First-principles data

## As2Te2Se (R-3m), Mg on As's site
the study of a defect (r2SCAN+rVV10, against HSE06's band edges) results
defect formation energy for a midgap Fermi level, minimized over the allowed atomic chemical potentials: 0.41 eV

## MgZnSi₂As₄ (I4̄), Li replacing Mg
the study of a defect (r2SCAN, against HSE06's band edges) results
defect formation energy for a midgap Fermi level, minimized over the allowed atomic chemical potentials: 0.22 eV

## MgHgSeS (R3m), H at an interstitial site
the study of a defect (r2SCAN+rVV10, against HSE06's band edges) results
defect formation energy for a midgap Fermi level, minimized over the allowed atomic chemical potentials: 1.19 eV

## ordered Mg₀.₈Cd₀.₂Te (P3m1), Si replacing Te
the study of a defect (r2SCAN+rVV10, against HSE06's band edges) results
defect formation energy for a midgap Fermi level, minimized over the allowed atomic chemical potentials: 2.60 eV

## Ag₂CdGeTe₃Se (Cm), N at an interstitial site
the study of a defect (r2SCAN+rVV10, against HSE06's band edges) results
defect formation energy for a midgap Fermi level, minimized over the allowed atomic chemical potentials: 3.33 eV
formation energy of the interstitial with the Fermi level at midgap, referenced to the pure element: 2.30 eV

## wurtzite silicon carbide, Co replacing Si
the study of a defect (r2SCAN, against HSE06's band edges) results
defect formation energy for a midgap Fermi level, minimized over the allowed atomic chemical potentials: 3.94 eV

## Cu₆Zn₃Sn₃Se₄S₈ (Cm), Li at an interstitial site
the study of a defect (r2SCAN, against HSE06's band edges) results
defect formation energy for a midgap Fermi level, minimized over the allowed atomic chemical potentials: 0.84 eV
formation energy of the interstitial with the Fermi level at midgap, referenced to the pure element: -1.04 eV

## γ-orthorhombic boron, substitutional vanadium
the study of a defect (r2SCAN, against HSE06's band edges) results
defect formation energy for a midgap Fermi level, minimized over the allowed atomic chemical potentials: 3.85 eV

## dehydroxylated pyrophyllite (Al2Si4O11) (P-1), B on Si's site
the study of a defect (r2SCAN+rVV10, against HSE06's band edges, with one trapped carrier's self-interaction removed) results
defect formation energy for a midgap Fermi level, minimized over the allowed atomic chemical potentials: 0.12 eV

## Ba₅Ge₂N₆ (C2/c), Mo replacing Ge
the study of a defect (r2SCAN, against HSE06's band edges, with one trapped carrier's self-interaction removed) results
defect formation energy for a midgap Fermi level, minimized over the allowed atomic chemical potentials: 0.33 eV
defect formation energy E_f (most stable site, EF at mid-gap, growth conditions favoring the defect): 0.33 eV

## Ag2CdSiSe3S (Cm), Ga on Si's site
the study of a defect (r2SCAN+rVV10, against HSE06's band edges) results
defect formation energy for a midgap Fermi level, minimized over the allowed atomic chemical potentials: 0.12 eV
defect formation energy E_f (most stable site, EF at mid-gap, growth conditions favoring the defect): 0.12 eV

## chalcopyrite cadmium germanium arsenide, Li at an interstitial site
the study of a defect (r2SCAN, against HSE06's band edges) results
defect formation energy for a midgap Fermi level, minimized over the allowed atomic chemical potentials: 0.41 eV
formation energy of the interstitial with the Fermi level at midgap, referenced to the pure element: -0.88 eV

## ordered Hg₀.₅Cd₀.₅Te (P4̄m2), H at an interstitial site
the study of a defect (r2SCAN+rVV10, against HSE06's band edges) results
defect formation energy for a midgap Fermi level, minimized over the allowed atomic chemical potentials: 1.43 eV

## In4GeS4 (Pa-3), O on Ge's site
the study of a defect (r2SCAN, against HSE06's band edges) results
defect formation energy for a midgap Fermi level, minimized over the allowed atomic chemical potentials: 2.65 eV

## Ruddlesden-Popper Ba₂ZrO₄, Li at an interstitial site
the study of a defect (r2SCAN, against HSE06's band edges) results
defect formation energy for a midgap Fermi level, minimized over the allowed atomic chemical potentials: -0.15 eV
formation energy of the interstitial with the Fermi level at midgap, referenced to the pure element: -0.30 eV

## CaY₂O₄ (Fd3̄m), Na replacing Ca
the study of a defect (r2SCAN, against HSE06's band edges, with one trapped carrier's self-interaction removed) results
defect formation energy for a midgap Fermi level, minimized over the allowed atomic chemical potentials: -0.15 eV

## Cd5OS4 (I-4m2), Na on Cd's site
the study of a defect (r2SCAN, against HSE06's band edges, with one trapped carrier's self-interaction removed) results
defect formation energy for a midgap Fermi level, minimized over the allowed atomic chemical potentials: 1.41 eV
defect formation energy E_f (most stable site, EF at mid-gap, growth conditions favoring the defect): 1.41 eV

## PbBiVO₅ (C2/m), H at an interstitial site
the study of a defect (r2SCAN, against HSE06's band edges, with one trapped carrier's self-interaction removed) results
defect formation energy for a midgap Fermi level, minimized over the allowed atomic chemical potentials: 0.36 eV

## ordered Mg₀.₅Hg₀.₅Te (R3m), Cu replacing Hg
the study of a defect (r2SCAN+rVV10, against HSE06's band edges) results
defect formation energy for a midgap Fermi level, minimized over the allowed atomic chemical potentials: 0.41 eV
defect formation energy E_f (most stable site, EF at mid-gap, growth conditions favoring the defect): 0.41 eV

## BaAlBO₄ (Cm), Cu replacing Al
the study of a defect (r2SCAN, against HSE06's band edges) results
defect formation energy for a midgap Fermi level, minimized over the allowed atomic chemical potentials: 1.11 eV

## Cu₂ZnIn₂S₅ (Cm), vanadium replacing In
the study of a defect (r2SCAN, against HSE06's band edges) results
defect formation energy for a midgap Fermi level, minimized over the allowed atomic chemical potentials: 0.64 eV

## AgZn3GaS5 (P1), Bi on S's site
the study of a defect (r2SCAN, against HSE06's band edges) results
defect formation energy for a midgap Fermi level, minimized over the allowed atomic chemical potentials: 2.69 eV

## K₃InSb₂ (Ibam), H at an interstitial site
the study of a defect (r2SCAN+rVV10, against HSE06's band edges) results
defect formation energy for a midgap Fermi level, minimized over the allowed atomic chemical potentials: 1.29 eV

## ordered ZnSe₀.₈₇₅S₀.₁₂₅ (F4̄3m), Li replacing Zn
the study of a defect (r2SCAN, against HSE06's band edges) results
defect formation energy for a midgap Fermi level, minimized over the allowed atomic chemical potentials: -0.12 eV
defect formation energy E_f (most stable site, EF at mid-gap, growth conditions favoring the defect): -0.12 eV

## TiSn7O16 (Immm), interstitial Be
the study of a defect (r2SCAN, against HSE06's band edges, with one trapped carrier's self-interaction removed) results
defect formation energy for a midgap Fermi level, minimized over the allowed atomic chemical potentials: -1.23 eV
formation energy of the interstitial with the Fermi level at midgap, referenced to the pure element: -4.38 eV

## InAlO₃ (P6₃/mmc), Ni at an interstitial site
the study of a defect (r2SCAN, against HSE06's band edges) results
defect formation energy for a midgap Fermi level, minimized over the allowed atomic chemical potentials: 2.70 eV
formation energy of the interstitial with the Fermi level at midgap, referenced to the pure element: 2.70 eV

## BaGa(BO₃)F₂ (P6₃/m), Cs replacing Ba
the study of a defect (r2SCAN, against HSE06's band edges, with one trapped carrier's self-interaction removed) results
defect formation energy for a midgap Fermi level, minimized over the allowed atomic chemical potentials: 0.10 eV

## post-perovskite magnesium metagermanate (Cmcm), F at an interstitial site
the study of a defect (r2SCAN, against HSE06's band edges) results
defect formation energy for a midgap Fermi level, minimized over the allowed atomic chemical potentials: 4.09 eV
formation energy of the interstitial with the Fermi level at midgap, referenced to the pure element: 0.92 eV

## orthorhombic LuAP, Zn at an interstitial site
the study of a defect (r2SCAN, against HSE06's band edges) results
defect formation energy for a midgap Fermi level, minimized over the allowed atomic chemical potentials: 6.99 eV
formation energy of the interstitial with the Fermi level at midgap, referenced to the pure element: 6.99 eV

## Zn3TeS2 (Cc), interstitial Na
the study of a defect (r2SCAN, against HSE06's band edges) results
defect formation energy for a midgap Fermi level, minimized over the allowed atomic chemical potentials: 1.23 eV
formation energy of the interstitial with the Fermi level at midgap, referenced to the pure element: 0.10 eV

## zinc-blende BeS (F-43m), Sb on S's site
the study of a defect (r2SCAN, against HSE06's band edges) results
defect formation energy for a midgap Fermi level, minimized over the allowed atomic chemical potentials: 2.61 eV

## ordered In₀.₈₇₅Ga₀.₁₂₅P (F4̄3m), O at an interstitial site
the study of a defect (r2SCAN+rVV10, against HSE06's band edges) results
defect formation energy for a midgap Fermi level, minimized over the allowed atomic chemical potentials: 1.48 eV
formation energy of the interstitial with the Fermi level at midgap, referenced to the pure element: -1.80 eV